Calculated properties

compound; space group; case; method; remark; result
HfZrTaO6; P3m1; sheared by +3.38% between the [11-20] and [0001] axes; PET-MAD-S 1.6 (machine-learned potential); -; "energy difference ΔE with respect to the unstrained lattice 7.200 meV per atom; shear component of the stress tensor 6.393 GPa"
NaAlTe2; I4/mcm; under biaxial strain of -1% in the (001) plane; DFT (PBEsol); -; average electron effective mass 0.28 m_e
HfW; Cmmm; -; r2SCAN meta-GGA; -; "electronic DOS in a window of about ±0.2 eV centered on the Fermi energy 1.107 states/eV per atom; Fermi-surface average of v_F 5.145 10⁵ m/s; modulus of rigidity (Hill average) 63.47 GPa; VRH Young's modulus 171.3 GPa; isotropic Poisson ratio (VRH) 0.350; longitudinal sound speed in the polycrystalline material 4.071 km s⁻¹"
Cs2CdPbBr6; P4/mmm; under biaxial strain of +3% in the (100) plane; DFT (PBEsol); -; "energy difference ΔE with respect to the unstrained lattice 10.55 meV per atom; mean in-plane stress σ_∥ (positive = tensile) 1.434 GPa"
Ge3Si3N8; Pm; under biaxial strain of -1% in the (010) plane; PET-OMat-S (machine-learned potential); -; mean atomic volume 11.4 Å³/atom
W3Al; Pm-3n; at the lattice parameters of V3Al; DFT (PBEsol); -; "electronic DOS in a window of about ±0.2 eV centered on the Fermi energy 0.342 states/eV per atom; modulus of rigidity (Hill average) 212.6 GPa; VRH Young's modulus 548.5 GPa; single-crystal elastic constant C11 823.8 GPa; single-crystal elastic constant C12 240.8 GPa; single-crystal elastic constant C44 171.8 GPa"
Mg2AsBr; R3m; 8 GPa; PBE+D3(BJ); -; computed E_g (direct) 0.426 eV
Mg2Zn3CdO6; Cm; -; SevenNet-0+D3(BJ) (machine-learned potential); -; mean atomic volume 12.8 Å³/atom
HfZr3O8; Pmm2; +1.2% uniaxial strain parallel to [001]; PET-OMAD-S+D3(BJ) (machine-learned potential); -; mean atomic volume 10.9 Å³/atom
ScGaAlInO6; R3; -; RPBE; -; computed E_g (direct) 3.102 eV
La2PbSnSe6; I4/m; -; MACE-MPA-0 (machine-learned potential); without LO-TO splitting; highest optical phonon frequency at Γ 196 cm⁻¹
CdHgSSe; P3m1; -; HSE06 hybrid DFT; -; computed bandgap 0.72 eV